Simulation summary

r²SCAN on r²SCAN+rVV10 geometries predicts that an O atom (in O4Ru; bonded to Ru; accepting an H bond from O; one of 2 alike) of reacted RuO4 (turned into CH3O4Ru (with CH3 from the slab, on Si)) on (101) face of alpha-cristobalite SiO2 with 2.4 O-bound trimethylsilyl groups and 2.4 OH groups per square nanometre (θ = 0.61 nm⁻²) (remark: one of several forms of this termination; other products may be lower) has a ground-state Bader charge of O of -0.72 e and a spread of the O 1s initial-state shifts across like atoms (highest minus lowest) of 0.16 eV.